First-principles data

[r2SCAN+rVV10] AuAl31Bi16Sb16 in C2: magnetic moment = 0.00 μB per atom
[r²SCAN] BaNd2NiO5 in Immm, (010) surface: surface energy = 0.87 J/m^2
[r²SCAN] Mn2Fe3Al4 in P-3m1, (10-13) surface: E_vac − EF = 4.64 eV
[HSE06] MgMo3S4 in P-1: calculated bandgap energy = 1.89 eV
[DD-r2SCANH with spin-orbit coupling] SrCa2O3 in P-3m1: calculated bandgap energy = 6.36 eV
[band alignment (HSE06, as a correction to r2SCAN+rVV10)] chalcopyrite copper gallium diselenide(110) surface in I-42d: HSE06 limiting barrier height for carriers from CdTe = -0.11 eV, Ev(CdTe) − Ev (HSE06, lowest-energy facet) = -0.11 eV, HSE06 CBO vs. CdTe at the lowest-energy facet = -0.07 eV
[r2SCAN+D4] Ga2ZrI6(10-17) surface in R-3: surface energy = 0.12 J/m^2
[HSE06] Na5YO4 in Pbca: calculated minimum direct band gap = 3.89 eV
[r²SCAN] Zr9O2N4 in C2/m: E_f = -1.80 eV per atom
[r²SCAN] Sb5Se5S2 in P1: calculated bandgap energy = 0.82 eV
[r2SCAN+rVV10] SbAsO4 in P21/m: bulk modulus K = 38 GPa
[r2SCAN+rVV10] InSn2Sb in I-42d, (114) surface: surface energy = 0.63 J/m^2